Q: What does PBEsol ΔSCF on r2SCAN geometries give for B_Si-Sb_Si in Si (charge 0, atom: B with 3 Si at 2.07 to 2.08 Å and 1 Sb at 2.31 Å, part of the defect) (remark: such values missed their lab check, which had only other elements; one k-point can split like atoms by about 0.3 eV)?
A: The B 1s XPS chemical shift vs. B on the Si site (q = -1) is 0.65 eV.

Q: What does r²SCAN give for the Σ97 (978)[11-2] symmetric tilt grain boundary in bcc W?
A: The nearest-neighbor W-W distance (shortest) is 2.43 Å.

Task: estimate the r2SCAN ΔSCF on r2SCAN+rVV10 geometries result for a C atom (bonded to 3 H and Si; C-Si 1.88 Å) of intact adsorbed SiMe2(NMe2)2 on amorphous Al2O3 with 7.2 OH groups/nm² (adsorbed at an areal density of 0.90/nm²) (remark: not checked against measurements; one small patch, and a learned potential made the glass; the surface is metastable, as it has a lower form).
Answer: C 1s core-level shift with respect to C bound to 3 H and Si in gaseous bis(dimethylamino)dimethylsilane 0.64 eV, initial-state contribution to the C 1s core-level shift relative to C bonded to 3 H and Si in gas-phase SiMe2(NMe2)2 1.36 eV and C 1s final-state shift referenced to C bonded to 3 H and Si in the free Me2Si(NMe2)2 molecule -0.72 eV

Q: What does r2SCAN on r2SCAN+rVV10 geometries give for one Kr atom in H-free amorphous silicon oxycarbide with 9 at.% C (Si42C10O64 model) (most stable location in one simulation box, center-to-nearest-atom distance in undisturbed glass: 3.48 Å, shortest contact: Kr···O 3.49 Å) (remark: not checked against measurements; the glass is a bond-switching model)?
A: The ΔE_sol (free gas → dissolved state, negative if exothermic) is -0.10 eV.

Task: estimate the r2SCAN+rVV10 result for bis(tert-butylimido)bis(dimethylamido)molybdenum adsorbed on a full inhibitor layer of acetic acid (bound by AcOH + OH* → C2H3O2* + H2O; 3.4 per nm²) on amorphous SiO2 with 4.1 OH/nm² (cell footprint 1.45 nm²) (remark: not checked against measurements; one patch of a glass that a learned potential made; the slab has a lower form).
Answer: adsorption energy for molecular (undissociated) adsorption, negative if favorable -0.88 eV

Task: estimate the r²SCAN result for a Si dangling bond (backed by two O and one Si) near the interface of SiO2 on Si(001) (model 2) (0.9 Å into the amorphous SiO2 from interface 1, total charge 0, reaction: Si• + H2 → Si-H + H) (remark: one path at one site in one model; the end is hardly a minimum; the same calculation in HSE06 missed its lab check).
Answer: backward barrier 0.00 eV and EFS − EIS 0.88 eV

Q: What does RPBE give for a single Mo adatom on the Ru(0001) surface whose outermost layer is one-quarter Zr (remark: not checked against measurements; the added element's arrangement is assumed)?
A: The hopping barrier along the easiest diffusion direction is 1.974 eV.

Q: What does ωB97X-D3(BJ) give for gaseous Ge(SH)4 (name: tetrakis(sulfanyl)germane)?
A: The Ge Hirshfeld charge is 0.29 e and the q_Hirshfeld per SH ligand is -0.07 e.

Q: What does DLPNO-CCSD(T)/CBS//B3LYP-D4 plus ωB97M-V/SMD solvation give for Si(OH)2(CH3)(OSiH3) + H3PO4 → Si(OH)2(CH3)(OP(O)(OH)2) + SiH3(OH) in water (un-ionized molecules at 1 M in pure water, without explicit solvation) (remark: checked against only a few measurements)?
A: The Gibbs free energy of reaction at 25 °C is 5.8 kJ mol⁻¹.

Q: What does r2SCAN+rVV10 give for the band of the scissor of CH2 bonded to C and N (mixed with the antisymmetric deformation of CH3 bonded to C; the higher in wavenumber of 2 such; one mode per cell) at the reacting site after the step Hf(NEtMe)4 → Hf(NEtMe)3* + NEtMe* on clean β-Si3N4(0001) slab (cell covering 1.5 square nanometres) (remark: not checked against measurements; the product may have lower forms)?
A: The out-of-plane IR intensity per cell is 2.5 km/mol.

Task: estimate the r²SCAN result for O vacancy in the vicinity of the a-Al2O3/a-HfO2 interface (0.3 Å deep in a-Al2O3 from interface 2, bonded to 1 Al and 2 Hf, for EF at the valence band edge of a-HfO2 and O2 molecules as the reservoir) (remark: one site in one model; not checked against measurements).
Answer: E_f (q = +1) 3.81 eV and E_f (q = 0) 6.44 eV

Q: What does r²SCAN give for an O atom (bonded to 2 In, 1 Ga and 1 Zn at 1.93 to 2.27 Å) (the lower in coupling of 2 such) in InGaZnO4 with an amorphous structure (defect-free, melt-quenched sample 6) (remark: such values missed their lab check; a learned potential made the glass)?
A: The ¹⁷O quadrupole coupling C_Q (eQV_zz/h) is -2.22 MHz and the EFG asymmetry parameter η is 0.19.

Q: What does r2SCAN+rVV10 give for a freestanding Hf0.5Zr0.5O2 membrane with (011) faces and 8 cation layers, derived from the polar oIII polymorph (Pca2_1) (polar c axis, alternating Hf/Zr planes, 2 × (O → 2 F) per 37 Å² surface cell on each side) (remark: the same calculation in HSE06 missed its lab check; the k-mesh can miss a band edge)?
A: The bulk-based ionization potential (IP) of the positive polar face is 8.81 eV and the bulk-referenced IP on the negative side of the polarization is 10.48 eV.

Task: estimate the GGA-PBEsol result for interstitial Al in beta-Ga2O3 (C2/m) (in the lowest form on its migration path) (remark: a rival form or path lies close; not checked against measurements).
Answer: lowest principal value of the defect elastic dipole, q = +3, Fermi energy at the valence-band maximum (expansion positive) 5.0 eV, middle eigenvalue of the elastic dipole tensor, charge state +3, EF at the valence band maximum (positive for lattice expansion) 12.9 eV and most positive principal value of the elastic dipole tensor for charge state +3, Fermi level pinned at the VBM (positive for an expansive defect) 19.6 eV

Q: What does GGA-PBEsol give for polar Pca2₁ ZrO2 containing Co on 3.12% of cation sites together with compensating O-site vacancies on 1.56% of O sites (fully relaxed, one Zr31CoO63 SQS, uniform switching through the tetragonal P4_2/nmc structure) (remark: not checked against measurements)?
A: The ferroelectric switching barrier is 31.0 meV per formula unit, the energy offset of the reversed-polarization state from the starting state, without dopant migration is 8.5 meV per formula unit and the spontaneous polarization Ps (half the switched charge along c) is 49.9 μC/cm2.

Q: What does optB88-vdW//rev-vdW-DF2 give for MoO2Cl2 (g) + 3 HCOOH (g) = Mo (s) + 3 CO2 (g) + 2 HCl (g) + 2 H2O (g) (remark: this method missed its lab check, putting depositions too far uphill)?
A: The ΔE_rxn (electronic) is 0.74 eV, the reaction free energy at 200 °C with each gas at 1 bar is -1.18 eV, the reaction free energy at 300 °C with each gas at 1 bar is -1.54 eV and the reaction free energy at 400 °C with each gas at 1 bar is -1.90 eV.